{"compound": "bare Ru(0001) versus methylated amorphous SiO2 (a model of SiOCH), with 2.8 Si-CH3 and 1.4 OH per nm²", "system": "initial uptake of bis(ethylcyclopentadienyl)ruthenium after the inhibitor 1,2,4-triazole (100 Pa; a layer with a one-molecule gap in each cell wherever it stays), precursor at 10 Pa", "method": "transition-state theory on r2SCAN+rVV10 (no better than guessing on published processes)", "remark": "this method missed its lab check on sticking probabilities; first steps on ideal surfaces, not a film's selectivity; one patch of a glass that a learned potential made; the slab may have a lower form; this approach missed its lab check on selectivity; uptake on Ru(0001) may be too high; uptake on SiOCH may be too high", "log10 of the ratio of the uptake rate on Ru(0001) to that on SiOCH at 250 °C": 18.6, "log10 of the ratio of the uptake rate on Ru(0001) to that on SiOCH at 350 °C": 15.6}